{"formula": "ZrBa₆S₈", "sg": "Fm3̄m", "case": "S-site As (5-fold site), 1-in-16 replacement", "xc": "r2SCAN+rVV10", "total spin moment per cell [Bohr magnetons]": 1, "largest on-site spin moment [Bohr magnetons]": 0.501}
{"formula": "AlMnGe", "sg": "Pnma", "case": "neutral Al vacancy defect, periodic cell with 24 atoms", "xc": "r²SCAN", "remark": "doubtful: the moment doesn't fit the electron count, so bands are partly filled on this k-mesh", "total spin moment per cell [Bohr magnetons]": 14.87, "largest on-site spin moment [Bohr magnetons]": 2.894}
{"formula": "SrPdBi2O6", "sg": "R3", "case": "Te substituting for Bi (site 2 of 2), 1 in 8", "xc": "LDA", "total spin moment per cell [Bohr magnetons]": 0.998, "largest on-site spin moment [Bohr magnetons]": 0.509}
{"formula": "CuTi2Te4", "sg": "I41/amd", "case": "Hf substituting for Ti, 1 in 8", "xc": "HSE12s", "remark": "doubtful: the cells may be in different spin or electronic states, so their differences needn't come from the stated change", "total spin moment per cell [Bohr magnetons]": 4.774, "largest on-site spin moment [Bohr magnetons]": 0.978}
{"formula": "Ba2NiOsO6", "sg": "Fm-3m", "case": "La substituting for Ba, 1 in 8", "xc": "HISS", "total spin moment per cell [Bohr magnetons]": 17, "largest on-site spin moment [Bohr magnetons]": 1.798}
{"formula": "Ag6TaNbTe8", "sg": "P-4m2", "case": "Ni substituting for Ag (site 1 of 3), 1 in 12", "xc": "r²SCAN", "total spin moment per cell [Bohr magnetons]": 1, "largest on-site spin moment [Bohr magnetons]": 0.592}
{"formula": "BiO₂", "sg": "P1̄", "case": "Bi-site Ir (6-fold site), 1-in-12 replacement", "xc": "PBEsol", "total spin moment per cell [Bohr magnetons]": 2, "largest on-site spin moment [Bohr magnetons]": 0.809}
{"formula": "MoWS₃Se", "sg": "P6̄m2", "case": "W-site Ti (site 2 of 2), 1-in-6 replacement", "xc": "rVV10", "remark": "doubtful", "total spin moment per cell [Bohr magnetons]": 0.241, "largest on-site spin moment [Bohr magnetons]": 0.063}
{"formula": "Ga₂In₆Te₃Se₅", "sg": "P3m1", "case": "neutral In vacancy defect (site 3 of 6), periodic cell with 48 atoms", "xc": "PBEsol+D3", "remark": "doubtful", "total spin moment per cell [Bohr magnetons]": 0.478, "largest on-site spin moment [Bohr magnetons]": 0.049}
{"formula": "Bi₂Ag₂RbCs₃", "sg": "Pm", "case": "neutral Bi vacancy defect (site 2 of 2), periodic cell with 32 atoms", "xc": "PBEsol", "remark": "doubtful: the moment doesn't fit the electron count, so bands are partly filled on this k-mesh", "total spin moment per cell [Bohr magnetons]": 0.506, "largest on-site spin moment [Bohr magnetons]": 0.027}
{"formula": "rock salt CdS", "case": "Cd-site Fe, 1-in-27 replacement", "xc": "vdW-DF-C09", "remark": "doubtful: the moment doesn't fit the electron count, so bands are partly filled on this k-mesh", "total spin moment per cell [Bohr magnetons]": 4.75, "largest on-site spin moment [Bohr magnetons]": 3.673}
{"formula": "CdCu₂SiS₂Se₂", "sg": "C2", "case": "Cd-site Ga, 1-in-4 replacement", "xc": "r²SCAN", "remark": "doubtful", "total spin moment per cell [Bohr magnetons]": 0.111, "largest on-site spin moment [Bohr magnetons]": 0.026}
{"formula": "2H-WTe₂", "case": "Te-site Sn, 1-in-16 replacement", "xc": "LDA", "total spin moment per cell [Bohr magnetons]": 0.003, "largest on-site spin moment [Bohr magnetons]": 0.000}
{"formula": "AlMnY₃PS₆", "sg": "P1", "case": "two solute atoms near each other", "xc": "PBEsol", "remark": "not the ground state", "total spin moment per cell [Bohr magnetons]": 4, "largest on-site spin moment [Bohr magnetons]": 1.900}
{"formula": "M-TaGdO₄", "case": "Ta-site Ir, 1-in-4 replacement", "xc": "PBEsol", "remark": "doubtful", "total spin moment per cell [Bohr magnetons]": 30}
{"formula": "CdTlCl₃", "sg": "Imma", "case": "Tl-site Hg, 1-in-6 replacement", "xc": "r²SCAN", "total spin moment per cell [Bohr magnetons]": 1, "largest on-site spin moment [Bohr magnetons]": 0.487}
{"formula": "InGaBAs3", "sg": "P1", "case": "Fe substituting for Ga (site 2 of 2), 1 in 4", "xc": "LDA", "total spin moment per cell [Bohr magnetons]": 3.042, "largest on-site spin moment [Bohr magnetons]": 2.420}
{"formula": "Ga₇P₄As₂Sb", "sg": "Cm", "case": "neutral Ga vacancy defect (site 7 of 7), periodic cell with 42 atoms", "xc": "vdW-DF2", "remark": "doubtful", "total spin moment per cell [Bohr magnetons]": 1.005}
{"formula": "half-Heusler TiPtGe", "sg": "F-43m", "case": "Rh substituting for Ge, 1 in 8", "xc": "optB88-vdW", "remark": "doubtful", "total spin moment per cell [Bohr magnetons]": 0.334, "largest on-site spin moment [Bohr magnetons]": 0.151}
{"formula": "AuCs₄Br₃", "sg": "Cmmm", "case": "Br-site Te (site 1 of 2), 1-in-12 replacement", "xc": "r2SCAN+D3(BJ)-ATM", "total spin moment per cell [Bohr magnetons]": 1, "largest on-site spin moment [Bohr magnetons]": 0.796}
{"formula": "FePtSb6", "sg": "C2/m", "case": "Ir substituting for Pt, 1 in 4", "xc": "SCAN", "remark": "doubtful: the moment doesn't fit the electron count, so bands are partly filled on this k-mesh", "total spin moment per cell [Bohr magnetons]": 0.750, "largest on-site spin moment [Bohr magnetons]": 1.092}
{"formula": "BiCr₄Se₈", "sg": "R3̄m", "case": "neutral Cr vacancy defect (site 1 of 2), periodic cell with 26 atoms", "xc": "HSE12s", "total spin moment per cell [Bohr magnetons]": 16.95, "largest on-site spin moment [Bohr magnetons]": 3.223}
{"formula": "La4Ni3O8", "sg": "I4/mmm", "xc": "LDA", "total spin moment per cell [Bohr magnetons]": 2.203, "largest on-site spin moment [Bohr magnetons]": 0.360}
{"formula": "double perovskite NbCoSr₂O₆", "sg": "Fm3̄m", "case": "O-site Cl, 1-in-24 replacement", "xc": "r2SCAN+rVV10", "total spin moment per cell [Bohr magnetons]": 15, "largest on-site spin moment [Bohr magnetons]": 2.962}
{"formula": "SiO₂", "sg": "I4̄2d", "case": "Si-site Fe, 6.25% Fe doping", "xc": "r²SCAN", "total spin moment per cell [Bohr magnetons]": 4, "largest on-site spin moment [Bohr magnetons]": 3.101}
{"formula": "Cu2HgSiSe4", "sg": "Pmn21", "case": "Fe substituting for Si, 1 in 4", "xc": "PBEsol", "total spin moment per cell [Bohr magnetons]": 4.001, "largest on-site spin moment [Bohr magnetons]": 3.079}
{"formula": "CdBiS2Cl", "sg": "C2/m", "case": "neutral Bi-on-Cd antisite (next to 6 S), 30-atom cell", "xc": "LDA", "remark": "doubtful", "total spin moment per cell [Bohr magnetons]": 0.499, "largest on-site spin moment [Bohr magnetons]": 0.256}
{"formula": "GaVO₃", "sg": "P6₃/mmc", "case": "Ga-site In, 1-in-8 replacement", "xc": "mTASK", "total spin moment per cell [Bohr magnetons]": 16, "largest on-site spin moment [Bohr magnetons]": 2.036}
{"formula": "cubic TiSrO₃", "case": "Ti-site Gd, 12.5% Gd doping", "xc": "PBEsol", "total spin moment per cell [Bohr magnetons]": 6, "largest on-site spin moment [Bohr magnetons]": 6.425}
{"formula": "YSc4N5", "sg": "C2/m", "case": "neutral Sc vacancy (site 2 of 2), 30-atom cell", "xc": "LDA", "remark": "doubtful: the moment doesn't fit the electron count, so bands are partly filled on this k-mesh", "total spin moment per cell [Bohr magnetons]": 1.154, "largest on-site spin moment [Bohr magnetons]": 0.237}
{"formula": "Mg2Cd3Se5", "sg": "I-4m2", "case": "Bi substituting for Se (site 1 of 3), 1 in 25", "xc": "LDA", "total spin moment per cell [Bohr magnetons]": 1, "largest on-site spin moment [Bohr magnetons]": 0.238}
{"formula": "CoPO₄", "sg": "Pnma", "case": "Co-site Ni, 25% Ni doping", "xc": "HSE06", "remark": "not the ground state; doubtful: two programs disagree under PBEsol", "total spin moment per cell [Bohr magnetons]": 13, "largest on-site spin moment [Bohr magnetons]": 3.179}